First-principles data

According to the study of doping limits (r²SCAN, against HSE06's band edges), KYGeS₄ (space group No. 4) has an E$_{C}$ − E$_{F}$ at the n-type doping limit of 0.997 eV. At the the study of doping limits (r²SCAN, against HSE06's band edges) level, monoclinic SnK$_{2}$Cl$_{6}$ shows an E$_{C}$ − E$_{F}$ at the n-type doping limit of 0.27 eV.